{"formula": "amorphous multicomponent oxide with In, Ga and Zn cations in a mole ratio of 2:3:1", "case": "Ga atom (neighbours O at 1.88, 1.91 and 1.91 Å; nearest metal Zn at 2.66 Å; 3.56 Å from the defect) with the most spin in its sphere at an O vacancy holding one H (charge 0; as H on metal; the missing O was bonded to 1 In, 2 Ga and 1 Zn; nearest metals Ga at 1.8 Å, Ga at 2.2 Å, In at 2.4 Å, Zn at 2.9 Å and Ga at 3.6 Å)", "xc": "r2SCAN", "remark": "a learned potential made the glass; it may ionize in a larger cell; this form is never the stable one in HSE06", "net s spin on the atom (in its PAW sphere) [electrons]": 0.139, "net p spin on the atom (in its PAW sphere) [electrons]": 0.070, "net d spin on the atom (in its PAW sphere) [electrons]": 0.008}
{"formula": "4H-silicon carbide", "sg": "P6_3mc, #186", "case": "hydrogen at an interstitial site adjacent to vanadium substituting for silicon, 4H polytype, charge 0, spin 1, on the quasi-cubic site of Si, about Cs symmetry, nucleus: Si with 4 C at 1.84 to 1.90 Å, 3.15 Å from the atom with the most spin, mean of 2 alike", "xc": "HSE06", "net spin on the atom (in its Voronoi cell) [electrons]": 0.005, "net s spin on the atom (in its PAW sphere) [electrons]": 0.002, "net p spin on the atom (in its PAW sphere) [electrons]": 0.002}
{"formula": "gas-phase dissociation PhNMe2 → C7H8N (SMILES C[N]c1ccccc1) + CH3", "case": "parent molecule: N,N-dimethylaniline", "xc": "CCSD(T)//ωB97X-D3(BJ)", "remark": "not checked against measurements", "bond dissociation energy at 0 K [eV]": 2.96}
{"formula": "tetragonal rutile tin dioxide", "case": "nitrogen-nitrogen pair (NO–NO), charge 0, spin 1, about C2h symmetry, nucleus: Sn with 6 O at 2.06 to 2.07 Å, 3.79 Å from the atom with the most spin, mean of 4 alike", "xc": "r²SCAN on HSE06 geometries", "net spin on the atom (in its Voronoi cell) [electrons]": 0.000}
{"formula": "the aqueous cleavage of the Si-O bond of SiF-O at a corner of the prism Si6O9, on the edge between its two triangles, whose other corners bear H (a cluster model of SiO2) by HF2⁻", "case": "3 further explicit waters, etchant at 1 mol/L, associative path", "xc": "ωB97M-V/SMD//B3LYP-D4", "remark": "this method missed its lab check; the change with temperature is unreliable", "Gibbs energy barrier at 80 °C (largest rise from the reactants or any minimum reached first) [kJ/mol]": 45.6, "log10 of the Eyring rate per bond in s⁻¹ (80 °C, 1 mol/L of etchant)": 6.1}
{"formula": "the reaction AlH(N(CH3)2)* → AlH* + N(CH3)2* on Al-terminated D023-ZrAl3(110)", "xc": "rev-vdW-DF2", "Al-N distance in the transition state (breaking bond) [Å]": 3.05, "magnitude of the transition state's imaginary frequency (rigid slab) [cm-1]": 130, "net Bader charge on the adsorbate in the transition state [e]": -0.87, "zero-point correction to the forward barrier [eV]": -0.05}
{"formula": "intact Ga–O bond close to the Al2O3/GaN(0001) interface", "case": "0.1 Å into the amorphous Al2O3 from interface 1, the Ga face, (0001), of GaN against Al2O3, total charge 0, reaction: among the atoms of Ga-O + HF, a step that breaks Ga-O, Al-F, O-H and Al-F and forms Ga-F, O-H, O-Al and O-Al", "xc": "HISS", "remark": "one path at one site in one model; a more direct path may be much lower; not checked against measurements", "energy of the transition state relative to the neutral site alone and HF in the gas [eV]": 1.14}
{"formula": "amorphous multicomponent oxide with In, Ga and Zn cations in a mole ratio of 2:1:2", "case": "In atom (bonded to 5 O; 3.85 Å from the defect) (the higher in coupling of 2 such) at an O vacancy holding one H (charge +1; as H on metal; the missing O was bonded to 2 In and 1 Ga; nearest metals In at 2.0 Å, Ga at 2.0 Å, In at 2.1 Å, Ga at 3.2 Å and Zn at 3.6 Å)", "xc": "r2SCAN", "remark": "such values missed their lab check, which had only other elements; a learned potential made the glass; includes a lasting rearrangement of the glass", "quadrupole coupling C_Q of ¹¹⁵In [MHz]": -148, "field-gradient asymmetry η": 0.29}
{"formula": "gaseous NbMe5", "case": "name: pentamethylniobium", "xc": "binary-encounter-Bethe (BEB) theory on G0W0 levels//ωB97X-D3(BJ)", "remark": "not checked against measurements", "electron-impact ionization rate coefficient (Maxwellian electrons, kT = 2 eV) [m³/s]": 7.8e-16, "electron-impact ionization rate coefficient (Maxwellian electrons, kT = 3 eV) [m³/s]": 5.9e-15, "electron-impact ionization rate coefficient (Maxwellian electrons, kT = 5 eV) [m³/s]": 3.6e-14, "electron-impact ionization rate coefficient (Maxwellian electrons, kT = 10 eV) [m³/s]": 1.8e-13}
{"formula": "B(OH)2-OSi(OH)3 + OH⁻ reaction in water (B–O cleavage, borosilicate glass cluster model)", "case": "4 added explicit waters, c(etchant) = 1 mol/L, along the associative path", "xc": "ωB97M-V/SMD//B3LYP-D4", "remark": "this method missed its lab check", "gas-phase electronic part of the Gibbs energy barrier at 25 °C [kJ/mol]": 15.7, "continuum solvation part of the Gibbs energy barrier at 25 °C [kJ/mol]": 28.1, "zero-point part of the Gibbs energy barrier at 25 °C [kJ/mol]": -3.0, "thermal enthalpy part of the Gibbs energy barrier at 25 °C [kJ/mol]": 0.3, "entropic (-TΔS) part of the Gibbs energy barrier at 25 °C [kJ/mol]": -0.4}
{"formula": "monoclinic gallium oxide", "case": "vacancy-calcium pair (VO–CaGa), charge -1, on the O site with 3 Ga at 1.84 to 1.94 Å and the Ga site with 6 O at 1.94 to 2.07 Å, atom: Ca with 5 O at 2.20 to 2.29 Å, part of the defect", "xc": "r2SCAN", "remark": "the vacancy's electrons may be shared out unevenly", "Bader charge of Ca (ground state) [e]": 1.53}
{"formula": "amorphous SiO2 with 4.1 OH per nm²", "case": "band of the Si-C stretch of CH3 bonded to Si (mixed with the skeletal bend at Si bonded to C, two N and O; one mode per cell) at the reacting site after the step O-H* + SiMe2(NMe2)2 → O-SiMe(NMe2)2* + CH4, 1.5 nm² cell", "xc": "r²SCAN+rVV10", "remark": "one small patch, and a learned potential made the glass; the product may have lower forms", "share of the named motion in the band [%]": 61}
{"formula": "amorphous In-Ga-Zn oxide (In:Ga:Zn = 1:2:1)", "case": "metal atom (of those within 4 Å) whose 1s level changes most at interstitial H (charge +1)", "xc": "r²SCAN ΔSCF", "remark": "not checked against measurements; a learned potential made the glass; without the cell's charged background, about 0.2 eV higher per unit of positive charge; some sites include a lasting rearrangement of the glass", "core-level In 3d binding-energy shift (relative to its element's mean in the defect-free film, lowest of 10 sites where that is In) [eV]": 0.04, "core-level In 3d binding-energy shift (relative to its element's mean in the defect-free film, highest of 10 sites where that is In) [eV]": 1.00, "core-level In 3d binding-energy shift (relative to its element's mean in the defect-free film, mean over the 4 sites where it's bonded to 5 O) [eV]": 0.65, "core-level In 3d binding-energy shift (relative to its element's mean in the defect-free film, mean over the 5 sites where it's bonded to 6 O) [eV]": 0.18, "core-level Zn 2p binding-energy shift (relative to its element's mean in the defect-free film, mean over 13 sites where that is Zn) [eV]": 0.28, "core-level Zn 2p binding-energy shift (relative to its element's mean in the defect-free film, lowest of 13 sites where that is Zn) [eV]": -0.37}
{"formula": "Ru(0001) (clean)", "case": "band of the bend of CH bonded to two C and Ru (mixed with the C-C stretch of CH bonded to two C and Ru; the highest in wavenumber of 6 such; 2 modes per cell) at the reacting site after the step RuCp2 → C10H9Ru* + H* (RuCp2 dissociates at a C-H bond of a ring), lateral cell size 1.0 nm²", "xc": "r²SCAN+rVV10", "remark": "the product may have lower forms", "share of the named motion in the band [%]": 59}
{"formula": "(0001)-oriented α-Al2O3 with a hydroxylated surface (15.3 bridging OH sites/nm²)", "case": "band of the antisymmetric Mo-F stretch of F bonded to Mo (3 modes per cell) at the reacting site before the step O-MoF5* + H2O → O-MoF4(OH)* + HF (earlier: MoF6 binds at O-H and loses F as HF), lateral cell size 1.4 nm²", "xc": "rev-vdW-DF2", "remark": "such values missed their lab check in r2SCAN+rVV10; less sure, as it couples to atoms that were held", "harmonic wavenumber (intensity-weighted mean) [cm-1]": 596}
{"formula": "an O vacancy holding one H in amorphous In2O3 (in cells of 150 atoms)", "case": "charge 0, with H bonded to In at 1.85 Å, In at 2.06 Å, In at 2.34 Å, and 2.38 Å from the nearest O", "xc": "r2SCAN", "remark": "a learned potential made the glass", "Bader charge of H [e]": -0.47}
{"formula": "F-43m CdTe host with iodine incorporated at 3.12% of the tellurium lattice positions (4.5×10²⁰ cm⁻³)", "case": "regular array of uncharged dopant atoms, r2SCAN+rVV10-optimized cell of the undoped host, spin-orbit effects omitted", "xc": "r2SCAN", "remark": "not checked against measurements", "shift of the valence band edge on doping (aligned at the host's cores) [eV]": -0.055, "spectral weight kept by the valence band edge [%]": 98, "share of the valence band edge on I [%]": 0.8, "shift of the conduction band edge on doping (aligned at the host's cores) [eV]": -0.051, "spectral weight kept by the conduction band edge [%]": 100, "share of the conduction band edge on I [%]": 0.9}
{"formula": "clean monoclinic ZrO2(-111) surface", "case": "N atom (bonded to 2 C and Zr; one of 2 alike) of intact adsorbed Zr(NEtMe)4, areal coverage of 0.75 per square nanometer", "xc": "HSE06 ΔSCF on r²SCAN+rVV10 geometries", "remark": "its lab check passed, but had no case like this", "core-level N 1s binding energy (from the vacuum level of the adsorbate-free surface, calibrated to one measured line) [eV]": 402.18}
{"formula": "gaseous Hf(CH3CH(CH3)O)I3", "xc": "ωB97X-D3(BJ)", "dipole moment [D]": 3.60}
{"formula": "amorphous InGaO_x (In/Ga = 1/5)", "case": "O atom (bonded to 1 In and 2 Ga; 3.87 Å from the defect) at an O vacancy (charge 0; the missing O was bonded to 3 Ga; nearest metals Ga at 1.4 Å, Ga at 1.6 Å, Ga at 2.8 Å, Ga at 3.2 Å and Ga at 3.4 Å)", "xc": "LAK on r²SCAN geometries", "remark": "such values missed their lab check; a learned potential made the glass; the sign means little, as η is near 1", "quadrupole coupling C_Q of ¹⁷O [MHz]": 3.98}
{"formula": "reaction SiCl3OH* → SiCl3* + OH* on Si-terminated tetragonal WSi2(112) precovered with 12.9 O per nm²", "case": "simulation cell of 1.24 nm² in the surface plane", "xc": "r²SCAN+rVV10//rev-vdW-DF2", "remark": "the same calculation in rev-vdW-DF2 missed its lab check on clean surfaces' barriers; the surface itself rearranges; may include a further rebuilding of the surface; only an estimate, as no saddle converged", "energy of the transition state relative to the gas-phase reactant [eV]": 0.74}
{"formula": "reaction SiH3N(CH3)2* → N(CH3)2* + SiH3* on Si-terminated CoSi2(111) precovered with 4.0 (Cp) per nm²", "case": "simulation cell of 1.49 nm² in the surface plane", "xc": "harmonic transition-state theory on rev-vdW-DF2", "remark": "this method missed its lab check on clean surfaces' barriers; an adsorbed state may be short-lived; the layer has a lower arrangement that the search missed; the barrier may be too high, as the path starts above the reactants' lowest state; the barrier may be too low, as DFT didn't follow the whole path; may be too fast, as any rise to the separated fragments isn't counted", "log10 of the forward rate constant in s⁻¹ (200 °C)": -13.4, "log10 of the forward rate constant in s⁻¹ (300 °C)": -8.8, "log10 of the forward rate constant in s⁻¹ (400 °C)": -5.6}
{"formula": "wurtzite AlN", "sg": "P63mc", "case": "O on N's site next to a vacancy of N, charge -2, Cs symmetry", "xc": "HSE06 at r²SCAN's lattice", "mean distance from O to 2 Al neighbours (for the defect's O) [Å]": 1.808}
{"formula": "elementary step Al(CH3)2Cl* → Al(CH3)2* + Cl* on NiAl(110) (Al/Ni termination, PF3 precoverage 3.2 nm⁻²)", "case": "simulation cell of 0.94 nm² in the surface plane", "xc": "harmonic transition-state theory on RPBE//rev-vdW-DF2", "remark": "it may split as it lands; no saddle was found on the path; may be too fast, as any rise to the separated fragments isn't counted; the reactant is unbound in this method, so this means little", "log10 of the forward rate constant in s⁻¹ (200 °C)": 10.7, "log10 of the forward rate constant in s⁻¹ (300 °C)": 11.2, "log10 of the forward rate constant in s⁻¹ (400 °C)": 11.5}